Simulation summary

LDA run on Ru2SrBa3O9 [P-3m1], cobalt at the ruthenium position, sublattice concentration 1/6 (remark: doubtful) finished: density of states within about 0.4 eV of the Fermi level = 0.424 states/eV per atom, spin polarisation near the Fermi level = 1.66 %, net spin moment of the cell = 3.361 μB, largest spin moment on one atom = 1.174 μB